Computed values

Compound	Space group	Functional	Remark	Result	measured
Pm-3m NdCd(110) on Pm-3n V3Si(110)	-	r²SCAN+rVV10	-	work of separation 2.75 J/m²; shortest distance across 2.66 Å; contact potential -0.386 eV	-
Ta₂Se/1L-phosphorene contact	-	r²SCAN+rVV10 with HSE06 band edges	this method failed a lab check: a barrier's change between two contacts, against spectra	electron barrier 0.317 eV; hole barrier 1.20 eV	-
Ta (110)/TiO₂ (001) (brookite structure) interface	-	r²SCAN+rVV10 with HSE06 band edges	-	electron barrier 0.406 eV	-
Au (111)/1L-HfS₂ contact	-	r²SCAN+rVV10 with HSE06 band edges	this method failed a lab check: a barrier's change between two contacts, against spectra	electron barrier 0.309 eV; hole barrier 1.74 eV	-
InSe (0001) (P6₃/mmc)/triclinic Fe₃Al₂Si₃ (001) interface	-	r²SCAN+rVV10	-	work of separation 0.754 J/m²; shortest distance across 2.32 Å; interface dipole 0.287 eV	-
tetragonal Hf₃Te₂ (001)/cubic ZrO₂ (111) interface	-	r²SCAN+rVV10	this method failed a lab check: work of separation	work of separation 0.352 J/m²	-
cubic ThN (110) deposited on orthorhombic V₂MoO₈ (010)	-	r²SCAN+rVV10 with HSE06 band edges	this method failed a lab check: a barrier's change between two metals on one substrate	electron barrier -0.329 eV; hole barrier 2.28 eV	-
orthorhombic ScGe (001)/tetragonal Ba₃In₂O₆ (001) interface	-	r²SCAN+rVV10	-	shortest distance across 1.93 Å; interface dipole 1.38 eV	-
Ni/Ge (110) Schottky junction	-	r²SCAN with HSE06 band edges	-	electron barrier 0.579 eV; hole barrier 0.0735 eV	Ni on Ge: Schottky barrier for electrons = 0.49 eV (300 K, n-type; average where reported values spread)
tetragonal Fe₂B (001)/tetragonal MoO₂ (001) interface	-	r²SCAN+rVV10	-	work of separation 3.03 J/m²; shortest distance across 1.39 Å; contact potential 1.06 eV	-
P63/mmc Lu(0001) on P63/mmc WS2(0001)	-	r²SCAN+rVV10	this method failed a lab check: work of separation	work of separation 1.53 J/m²	-
trigonal Pr₂O₂Se (011̄1)/tetragonal AgAlSe₂ (110) interface, coincidence cell 2	-	r²SCAN+rVV10	-	work of separation 0.738 J/m²; shortest distance across 1.76 Å; interface dipole -0.841 eV	-
F-43m InP(100) on F-43m TiNiSn(100), fit 3	-	r²SCAN+rVV10 with HSE06 band edges	-	valence offset (film less substrate) 0.125 eV; conduction offset (film less substrate) 0.911 eV	-
MoSeS on Mo0.75W0.25S2	-	r²SCAN+rVV10	-	binding energy 17.6 meV/Å²; spacing 3.39 Å; interface dipole 0.0266 eV	-
rhombohedral Bi (0001)/hexagonal K₃Sb (0001) interface	-	r²SCAN+rVV10	-	shortest distance across 3.45 Å; interface dipole 1.86 eV	-
tetragonal ZrS (001)/tetragonal ZrSiS (001) interface	-	r²SCAN+rVV10	-	work of separation 1.30 J/m²; shortest distance across 2.79 Å; contact potential -1.31 eV	-
film of AlSi on a-HfO₂	-	r²SCAN with HSE06 band edges	a learned potential made the glass; doubtful	hole barrier 4.48 eV	-
cubic CaO (100)/cubic SiC₂N₄ (100) interface	-	r²SCAN+rVV10	-	shortest distance across 1.65 Å; interface dipole -4.75 eV	-
cubic CdTe (110) deposited on rock-salt MgO (100), coincidence cell 2	-	r²SCAN+rVV10 with HSE06 band edges	-	valence offset (film less substrate) 1.13 eV; conduction offset (film less substrate) -4.27 eV	-
F-43m ZnSe(110) on F-43m HoNiSb(110)	-	r²SCAN+rVV10	-	work of separation 1.03 J/m²; shortest distance across 2.31 Å; interface dipole 1.12 eV	-
AlLa₃Ge	Fmmm	r²SCAN+rVV10	-	work of adhesion to MgO(001) by r2SCAN+rVV10 0.66 J/m²; wetting ratio with MgO(001) by r2SCAN+rVV10 0.31	-
Pm-3m LaAlO3(110) on I-4 Cu2ZnSnS4(100), fit 2	-	r²SCAN+rVV10	-	work of separation 0.799 J/m²; shortest distance across 1.96 Å; interface dipole 0.00298 eV	-
hexagonal La (0001)/hexagonal TaSi₂ (0001) interface, coincidence cell 4	-	r²SCAN+rVV10	-	work of separation 3.09 J/m²; shortest distance across 2.72 Å; contact potential -0.860 eV	-
rhombohedral BaSiF₆ (112̄0)/tetragonal CuGaS₂ (101) interface	-	r²SCAN+rVV10	-	work of separation 0.249 J/m²; shortest distance across 2.06 Å; interface dipole -0.851 eV	-